Simulation summary

1. MgAuP (P4/nmm, no. 129): TPSS DOS near E_F (about ±0.2 eV) 0.097 states/eV per atom
2. CaYCu₄ (F4̄3m, no. 216): rSCAN DOS near E_F (about ±0.2 eV) 0.535 states/eV per atom
3. TaVGa (Imma, no. 74), +1% isotropic strain within the (100) plane: optB88-vdW DOS near E_F (about ±0.2 eV) 0.759 states/eV per atom
4. Ni₇Ge (Fm3̄m, no. 225), +3.6% isotropic strain within the (001) plane: DFT-PBEsol DOS near E_F (about ±0.2 eV) 1.340 states/eV per atom, electron spin polarization in an energy window around E_F -60.50 %, largest single-site spin moment (m_max) 0.574 μB, strain-induced change in total energy 16.93 meV atom⁻¹, average of the two in-plane principal stresses (tension taken as positive) 6.264 GPa
5. Sr2Ga3Ge (Pmm2), on the lattice of Sr2Al3Ge: DFT-HSE06 DOS near E_F (about ±0.2 eV) 0.238 states/eV per atom
6. Cu2Ga (P-3m1): DFT-PBEsol DOS near E_F (about ±0.2 eV) 0.221 states/eV per atom
7. VSeTe (P3m1, no. 156): DFT (LDA) DOS near E_F (about ±0.2 eV) 0.834 states/eV per atom, average Fermi velocity 1.701 10⁵ m/s, electron spin polarization in an energy window around E_F 50.64 %, largest single-site spin moment (m_max) 1.101 μB
8. ZrNiSi₂ (P4/nmm, no. 129), using the TiNiSi₂ cell parameters: DFT-HSE06 DOS near E_F (about ±0.2 eV) 0.409 states/eV per atom